Calculated properties

Crystal  Symmetry  Case  Theory  Remark  Result
trigonal C4NbSi3  P3m1, trigonal  gallium on the niobium site, 1 out of 4  LDA  -  DOS near E_F (about ±0.4 eV) 0.151 states/eV per atom
tetragonal Co3Mn3Pt2  P4mm, tetragonal  -  PBEsol  not the ground state  DOS near E_F (about ±0.4 eV) 1.115 states/eV per atom; spin polarization near E_F -29.14 %; largest local spin magnetic moment μ_spin 3.464 Bohr magnetons
rhombohedral N11Re36Se  R32, rhombohedral  -  WC  -  DOS near E_F (about ±0.4 eV) 0.431 states/eV per atom
trigonal CGe6Si  P3m1, trigonal  gallium on the silicon site, 1 out of 4  PBE  -  DOS near E_F (about ±0.4 eV) 0.138 states/eV per atom
orthorhombic Al11Ga  Amm2, orthorhombic  neutral interstitial gallium, calculated in a cell of 36 atoms  LDA  -  DOS near E_F (about ±0.4 eV) 0.402 states/eV per atom
orthorhombic CNTi2  Pmmn, orthorhombic  lead on the titanium site (next to 2 C and 4 N), 25% Pb doping  r2SCAN+SOC  -  DOS near E_F (about ±0.4 eV) 0.309 states/eV per atom
orthorhombic Ge5Sn7  Pmm2, orthorhombic  arsenic on the germanium site (site 4 of 5), 20% As doping  PBEsol  -  DOS near E_F (about ±0.4 eV) 0.178 states/eV per atom
TaNb3AsP3  Cm  -  PBE  -  DOS near E_F (about ±0.4 eV) 0.260 states/eV per atom; mixing enthalpy with respect to Cm Nb4AsP3 and Cm Ta4AsP3 -0.201 meV atom⁻¹
hexagonal AlNTi2  P63/mmc, hexagonal  neutral vacancy on the titanium sublattice, calculated in a cell of 32 atoms  PBE  -  DOS near E_F (about ±0.4 eV) 0.446 states/eV per atom
CoO2Pt delafossite  -  -  LDA  -  DOS near E_F (about ±0.4 eV) 0.309 states/eV per atom
monoclinic IrPt3Si4  Pm, monoclinic  gallium on the silicon site (site 1 of 4), 25% Ga doping  PBEsol  -  DOS near E_F (about ±0.4 eV) 0.183 states/eV per atom
orthorhombic Ag5Zn3  Amm2, orthorhombic  -  r²SCAN  -  DOS near E_F (about ±0.4 eV) 0.266 states/eV per atom
PtSSe  C2/m  -  r²SCAN  -  DOS near E_F (about ±0.4 eV) 0.150 states/eV per atom
cubic BV  Fm-3m, cubic  -  LDA  -  DOS near E_F (about ±0.4 eV) 0.281 states/eV per atom
triclinic Co3Ni2Si10  P-1, triclinic  copper on the nickel site, 1 out of 4  r²SCAN  -  DOS near E_F (about ±0.4 eV) 0.175 states/eV per atom
hexagonal Hf4Tl3  P6/mmm, hexagonal  -  PBE  -  DOS near E_F (about ±0.4 eV) 0.378 states/eV per atom
Ni3Si  Pm-3m  -  PBE  doubtful  DOS near E_F (about ±0.4 eV) 0.535 states/eV per atom
monoclinic AlMo2N6W3  Cm, monoclinic  -  r2SCAN+rVV10  -  DOS near E_F (about ±0.4 eV) 0.300 states/eV per atom
hexagonal CaCuP  P63/mmc, hexagonal  germanium on the phosphorus site, 1 out of 8  r²SCAN  -  DOS near E_F (about ±0.4 eV) 0.131 states/eV per atom
hexagonal MoS4Zr  P-6m2, hexagonal  iodine on the sulfur site (next to 3 Zr), -1.6% (0001) epitaxial strain, dopant fraction 1/16  r2SCAN+D3(BJ)-ATM  -  DOS near E_F (about ±0.4 eV) 0.218 states/eV per atom
trigonal Cu3GaIn2S3Se3  P31m, trigonal  -  PBEsol  -  DOS near E_F (about ±0.4 eV) 0.227 states/eV per atom; mixing enthalpy with respect to P3m1 CuInSSe and P3m1 CuGaSSe -5.194 meV atom⁻¹
4H-Ag  -  substitutional lead atom (site 2 of 2), 1 out of 36  LAK  -  DOS near E_F (about ±0.4 eV) 0.262 states/eV per atom
Hf2ZrTiN4  I4/mmm  Se substituting for N (next to 2 Hf, 2 Ti and 2 Zr), 1 in 16  r²SCAN  -  DOS near E_F (about ±0.4 eV) 0.359 states/eV per atom
monoclinic HfN3Ti2  C2/c, monoclinic  -  LDA  -  DOS near E_F (about ±0.4 eV) 0.390 states/eV per atom
tetragonal CsO6Os2  I41/amd, tetragonal  nitrogen on the oxygen site, 1 out of 24  PBEsol  -  DOS near E_F (about ±0.4 eV) 0.523 states/eV per atom
monoclinic GeNbSiTi  Cm, monoclinic  manganese on the titanium site, 1 out of 8  PBE  -  DOS near E_F (about ±0.4 eV) 0.517 states/eV per atom; spin polarization near E_F 2.25 %; total spin moment per cell 2.982 Bohr magnetons; largest local spin magnetic moment μ_spin 2.769 Bohr magnetons
θ-NTa  -  neutral hydrogen at an interstitial site, calculated in a cell of 36 atoms  r²SCAN  -  DOS near E_F (about ±0.4 eV) 0.065 states/eV per atom
orthorhombic PbPt10Si2Sn  Pmmm, orthorhombic  -  PBEsol  -  DOS near E_F (about ±0.4 eV) 0.222 states/eV per atom
hexagonal PtSn  -  silver on the platinum site, 25% Ag doping  TPSS  -  DOS near E_F (about ±0.4 eV) 0.423 states/eV per atom
hexagonal MoN  P63/mmc, hexagonal  oxygen on the nitrogen site, 25% O doping  MS2  -  DOS near E_F (about ±0.4 eV) 0.539 states/eV per atom
CoNiSi4  R-3m  neutral Si-on-Ni antisite, 24-atom cell  PBE  -  DOS near E_F (about ±0.4 eV) 0.276 states/eV per atom
trigonal CMo3N3Ti  P3m1, trigonal  -  LDA  -  DOS near E_F (about ±0.4 eV) 0.454 states/eV per atom